{"compound": "Si (silicon)", "space_group": "Fd-3m, No. 227", "system": "periodically ordered alloy containing 1 As_Si per 8 Si lattice sites, electrically neutral P-43m cell of Si7As, shear loading along [11-2] on (111), fully relaxed apart from the imposed shear", "method": "DFT-PBEsol", "true shear stress (at 36.8% shear strain) [GPa]": 5.04, "true shear stress (at 38.5% shear strain) [GPa]": 4.93}